Task: estimate the PBEsol result for a random distribution of aluminum vacancies in Al3Zr in I4/mmm (D0_23 structure, 5.8 defects per 100 lattice sites, i.e. 8% of the Al sublattice).
Answer: shortest Zr–Zr distance 3.77 Å, shortest Zr–Al distance 2.77 Å and shortest Al–Al distance 2.70 Å

Q: What does PBEsol give for Zr randomly substituted for Si in ZrSi2 in Cmcm (2.9 defects per 100 lattice sites, i.e. 4% of the Si sublattice) (remark: many defects may have changed form on relaxing)?
A: The shortest Zr–Zr distance is 2.72 Å, the shortest Zr–Si distance is 2.53 Å and the shortest Si–Si distance is 2.34 Å.